Calculated properties

beta-PbF2, +4.5% shear strain between [110] and [001] by GGA-PBE => lowest optical-branch frequency at the BZ center (negative for an imaginary mode) 82.93 cm-1, mean electronic dielectric constant ε∞ 3.292, static refractive index n(0) averaged over directions 1.815; vs experiment: unstrained PbF2 (fluorite, Fm-3m): electronic permittivity 2.9 (approximate value); unstrained PbF2 (β, Fm-3m): refractive index 1.731 (high-frequency electronic limit, n infinity)
WZrSe4 (space group P-6m2) by GFN1-xTB (tight binding) => lowest optical-branch frequency at the BZ center (negative for an imaginary mode) 16.95 cm-1
Ag2S (space group Cmcm), -1.5% biaxial strain in the (001) plane, other dimensions held by RPBE => lowest optical-branch frequency at the BZ center (negative for an imaginary mode) 33.19 cm-1
Cd3ZnS4 (space group P-43m), +1% biaxial strain in the (001) plane, other dimensions held by GGA-PBEsol => lowest optical-branch frequency at the BZ center (negative for an imaginary mode) 55.55 cm-1
Mg3HgS3Se (space group Pm) by PET-OMat-S+D3(BJ) (machine-learned potential) => lowest optical-branch frequency at the BZ center (negative for an imaginary mode) 25.25 cm-1
Fe2SnSi (space group P-6m2) by MACE-MPA-0 (machine-learned potential) => lowest optical-branch frequency at the BZ center (negative for an imaginary mode) 69.20 cm-1
WPI, sheet, -1.5% biaxial strain in its plane by MACE-MPA-0 (machine-learned potential) => lowest optical-branch frequency at the BZ center (negative for an imaginary mode) 106.5 cm-1
rock-salt InAs (space group Fm-3m), +1.6% biaxial strain in the (111) plane by LDA => lowest optical-branch frequency at the BZ center (negative for an imaginary mode) 118.8 cm-1